When Si substituting for Al (4-fold site) in BaAl4 (space group I4/mmm) (5% Si) is calculated with vdW-DF-cx, the density of states within about 0.4 eV of the Fermi energy is 0.288 states/eV per atom.
We ran PBE0@PBE on Ba3GaN3 (space group P6_3/m, hexagonal) and found that its computed Eg^dir is 2.044 eV.
We ran PBE+D3 on neutral antisite Al on the In sublattice (site 3 of 3) in AlAs2In3P2 (space group Pm, monoclinic) (supercell of 32 atoms) and found that its computed largest Eg near the Fermi energy is 0.627 eV and its computed energy separation between the highest filled and lowest empty states is 0.627 eV.
When the (001) surface of Ti2MoSi6 (space group C222) (6.5 Å film) is calculated with DFT (PBEsol), the work function Φ is 3.71 eV.
We ran DFT-LDA on MoAl2 (space group Cmmm) (remark: doubtful: it includes the strain energy of another functional's geometry) and found that its E_form is -0.16 eV atom⁻¹.
We ran DFT (PBEsol) on the (110) surface of BN (space group F-43m) (5.1 Å film) and found that its nearest-neighbor distance averaged over all atoms is 1.482 Å, its separation of the film's two opposite outermost atomic planes is 3.804 Å and its minimum interatomic distance is 1.455 Å.
When a (100)-oriented Al2CoNi surface (space group P2_1, monoclinic) (4.6 Å thick film) is calculated with PET-OMat-S (machine-learned potential), the surface energy per unit area is 1.78 J m⁻².
When F at the O position in sinoite (disilicon dinitride oxide) (1 out of 6) is calculated with DFT (PBEsol), the total spin moment per cell is 0.943 Bohr magnetons and the highest spin moment of any atom is 0.137 Bohr magnetons.